First-principles data

Formula  Symmetry  System  Theory  Remark  Result
rhombohedral Ti3TaNb3C7  R3m  N_C defect (site 5 of 7), 4.76% N-doped  vdW-DF  -  D(E) averaged from about 0.4 eV below to about 0.4 eV above E_F 0.314 states/eV per atom
cubic BaAu4Bi  F-43m  Ag_Au defect, 1 out of 16  optPBE-vdW  -  D(E) averaged from about 0.4 eV below to about 0.4 eV above E_F 0.336 states/eV per atom
cubic PdAl  P2_13  -  OFR2  -  D(E) averaged from about 0.4 eV below to about 0.4 eV above E_F 0.274 states/eV per atom
rhombohedral ZrWTi3C5  R3m  neutral W_Zr defect, supercell size: 40 atoms  r2SCAN meta-GGA  -  D(E) averaged from about 0.4 eV below to about 0.4 eV above E_F 0.278 states/eV per atom
monoclinic Rh3NiB2  C2/m  neutral V_Ni defect, supercell size: 36 atoms  r2SCAN-L  -  D(E) averaged from about 0.4 eV below to about 0.4 eV above E_F 0.645 states/eV per atom
tetragonal SrMgIrGe2  I-4m2  neutral Ge_i defect, supercell size: 25 atoms  r2SCAN+SOC  -  D(E) averaged from about 0.4 eV below to about 0.4 eV above E_F 0.421 states/eV per atom
monoclinic Sc5SbSe4  C2/m  Te_Se defect (site 1 of 2), 1 out of 12  OFR2  -  D(E) averaged from about 0.4 eV below to about 0.4 eV above E_F 0.588 states/eV per atom
trigonal ordered TaW0.5Mo0.5S4  P3m1  vanadium dopant on a tantalum site (site 1 of 2), 1 out of 6  v2-sregTM  doubtful: the run may have ended in a false, metastable or unconverged electronic or spin state  D(E) averaged from about 0.4 eV below to about 0.4 eV above E_F 0.281 states/eV per atom; electron spin polarization in an energy window around E_F -4.69 %; net magnetic moment of the simulation cell (spin only) 2.097 μB
cubic Cu3PSe4  P-43m  -  r2SCAN meta-GGA  -  D(E) averaged from about 0.4 eV below to about 0.4 eV above E_F 0.347 states/eV per atom
rhombohedral Y3SnC  R-3m  S_C defect, 1 out of 7  HSE06 hybrid DFT  -  D(E) averaged from about 0.4 eV below to about 0.4 eV above E_F 0.424 states/eV per atom
tetragonal AgCu2SbTe4  I-42m  neutral V_Sb defect, supercell size: 40 atoms  r2SCAN+SOC  -  D(E) averaged from about 0.4 eV below to about 0.4 eV above E_F 0.450 states/eV per atom
GaAl2N2P  P3m1  -  DFT (PBEsol)  -  D(E) averaged from about 0.4 eV below to about 0.4 eV above E_F 0.085 states/eV per atom; Voigt–Reuss–Hill shear modulus 65.14 GPa; VRH Young's modulus 168.4 GPa; stiffness matrix element C11 224.8 GPa; stiffness matrix element C12 78.90 GPa; stiffness matrix element C13 86.53 GPa
NiAu4Cu3  Pmmm  neutral Ni vacancy, 32-atom cell  DFT-LDA  -  D(E) averaged from about 0.4 eV below to about 0.4 eV above E_F 0.441 states/eV per atom
tetragonal YNb2Pd9  I4/mmm  -  DFT (PBEsol)  -  D(E) averaged from about 0.4 eV below to about 0.4 eV above E_F 0.465 states/eV per atom
V4CP2N  P-3m1  S substituting for N, 1 in 4  DFT-LDA  -  D(E) averaged from about 0.4 eV below to about 0.4 eV above E_F 0.593 states/eV per atom
cubic NiHg4  Im-3m  neutral Hg_Ni defect, supercell size: 25 atoms  DFT (PBEsol)  -  D(E) averaged from about 0.4 eV below to about 0.4 eV above E_F 0.272 states/eV per atom
tetragonal BaCaMn2O5  P4/mmm  -  r2SCAN meta-GGA  not the ground state  D(E) averaged from about 0.4 eV below to about 0.4 eV above E_F 0.174 states/eV per atom; electron spin polarization in an energy window around E_F 99.43 %; maximum spin magnetic moment on a single atom 3.687 μB
triclinic WMo2VTe8  P1  neutral Te_Mo defect (site 2 of 2), supercell size: 24 atoms  r2SCAN+rVV10  doubtful  D(E) averaged from about 0.4 eV below to about 0.4 eV above E_F 0.261 states/eV per atom; electron spin polarization in an energy window around E_F 10.90 %; net magnetic moment of the simulation cell (spin only) 1.986 μB; maximum spin magnetic moment on a single atom 1.762 μB
tetragonal MgTiPt6  P4/mmm  W_Ti defect, 1 out of 4  r2SCAN meta-GGA  -  D(E) averaged from about 0.4 eV below to about 0.4 eV above E_F 0.516 states/eV per atom
monoclinic La5Ir2O12  C2/m  Sn_Ir defect, 1 out of 4  r2SCAN+rVV10  doubtful: a missing or small moment may come from starting with too little spin, or none  D(E) averaged from about 0.4 eV below to about 0.4 eV above E_F 0.311 states/eV per atom
hexagonal ordered Ti2Sn0.5Si0.5N  P-6m2  P_N defect, 1 out of 8  HISS  -  D(E) averaged from about 0.4 eV below to about 0.4 eV above E_F 0.437 states/eV per atom
half-Heusler ZrNiBi  -  -  BEEF-vdW  -  D(E) averaged from about 0.4 eV below to about 0.4 eV above E_F 0.734 states/eV per atom
Ag2ZnGeTe4  I-42m  neutral Zn-on-Ge antisite, 32-atom cell  r2SCAN+SOC  -  D(E) averaged from about 0.4 eV below to about 0.4 eV above E_F 0.314 states/eV per atom
trigonal Ru5Co  P-3m1  -  r2SCAN meta-GGA  -  D(E) averaged from about 0.4 eV below to about 0.4 eV above E_F 0.852 states/eV per atom; electron spin polarization in an energy window around E_F -8.11 %; maximum spin magnetic moment on a single atom 1.790 μB
A15 V3Pd  Pm-3n  Re_V defect, 1 out of 24  r2SCAN+SOC  -  D(E) averaged from about 0.4 eV below to about 0.4 eV above E_F 1.242 states/eV per atom
L12 TiPd3  Pm-3m  Li_Pd defect, 1 out of 24  PBEsol+SOC  -  D(E) averaged from about 0.4 eV below to about 0.4 eV above E_F 0.970 states/eV per atom
orthorhombic BaNiSnGe2  Fmm2  -  BLYP  -  D(E) averaged from about 0.4 eV below to about 0.4 eV above E_F 0.422 states/eV per atom
CoNi3Si8  Fmmm  -  DFT-LDA  -  D(E) averaged from about 0.4 eV below to about 0.4 eV above E_F 0.192 states/eV per atom
NbSi3C4  Pm  -  HISS  -  D(E) averaged from about 0.4 eV below to about 0.4 eV above E_F 0.105 states/eV per atom
orthorhombic TaMoIr3Co3  Amm2  -  vdW-DF-cx  doubtful: the result may owe much to the strain of another method's geometry  D(E) averaged from about 0.4 eV below to about 0.4 eV above E_F 0.777 states/eV per atom
orthorhombic PtAgF4  Fmmm  -  r2SCAN meta-GGA  -  D(E) averaged from about 0.4 eV below to about 0.4 eV above E_F 1.025 states/eV per atom
hexagonal LuAuSi  P-6m2  Ga_Si defect, 1 out of 8  HSE06 hybrid DFT  -  D(E) averaged from about 0.4 eV below to about 0.4 eV above E_F 0.137 states/eV per atom